crystal & symmetry & system & method & minimum O-Ru distance [Å] \\
\hline
hexagonal Ru & P6₃/mmc, hexagonal & Si_Ru-O_i pair, 96-site supercell, pair distance 1.67 Å, no shared host neighbors, O coordinated to 3 Ru & r2SCAN & 1.97 \\